Within LDA on r²SCAN+rVV10 geometries, a t-Hf0.5Zr0.5O2 (101) slab in vacuum (P42/nmc, 6 cation layers) (indexed on a 3.6 × 3.6 × 5.2 Å cell, Hf and Zr in alternate planes, with 2 H2O taken up on each face, doped with 2 Gd for Hf and 1 O vacancy per 45 Å² cell, dopants in the middle layers) (remark: not checked against measurements; sensitive to the arrangement of H; its sign can depend on which middle layer the dopants took) is found to have a doping-induced change in the work function difference between faces (initially higher vacuum-level face minus initially lower) of 0.25 eV.

an isolated slab with 6 metal-atom layers built from bulk ferroelectric Pca21 ZrO2 in the (001) orientation (polar axis c, 1×2 cell, with 2 × (OH⁻ added on the positive face and H⁺ added on the negative face), doped with 1 Y for Zr and 1 interstitial H per 53 Å² cell, dopants in the outermost cation layer at the polarization's positive face) was studied in r²SCAN on r²SCAN+rVV10 geometries (remark: not checked against measurements; includes a lasting rearrangement of the host; sensitive to the arrangement of H), where its change in vacuum-level discontinuity on dopant incorporation (surface with positive polarization charge minus surface with negative polarization charge) equals -0.49 eV.

a vacuum-separated Hf0.5Zr0.5O2 (001) slab containing 6 cation layers and constructed from the monoclinic structure (space group P21/c) (Hf and Zr in alternate planes, 2×1 cell, bare, doped with 1 Si for Hf per 53 Å² cell, dopants in the middle layers) was studied in PBEsol on r²SCAN+rVV10 geometries (remark: not checked against measurements; its sign can depend on which middle layer the dopants took), where its doping-induced change in the work function difference between faces (initially higher vacuum-level face minus initially lower) equals -0.04 eV.

Within PBEsol on r²SCAN+rVV10 geometries, an isolated slab with 6 metal-atom layers built from bulk ferroelectric Pca21 Hf0.5Zr0.5O2 in the (001) orientation (polar axis c, Hf and Zr in alternate planes, 1×2 cell, with 2 × (OH⁻ added on the positive face and H⁺ added on the negative face), doped with 1 Ca for Hf and 1 O vacancy per 53 Å² cell, dopants in the outermost cation layer at the polarization's positive face) (remark: not checked against measurements; includes a lasting rearrangement of the host; sensitive to the arrangement of H) is found to have a change in vacuum-level discontinuity on dopant incorporation (surface with positive polarization charge minus surface with negative polarization charge) of 0.78 eV.